{"compound": "reaction Ru(EtCp)(dmpd)* → Ru(EtCp)* + dmpd* on Ru(10-15)", "system": "dmpd: 2,4-dimethylpentadienyl", "method": "RPBE//rev-vdW-DF2", "remark": "the barrier may be far too high, as the path may not begin at the reactant's lowest pose", "activation barrier from the adsorbed reactant [eV]": 0.77, "energy of the transition state relative to the gas-phase reactant [eV]": -0.77}
{"compound": "Mo(CH3)* → Mo* + CH3* on the Mo(110) surface", "method": "RPBE//rev-vdW-DF2", "activation barrier from the adsorbed reactant [eV]": 0.09}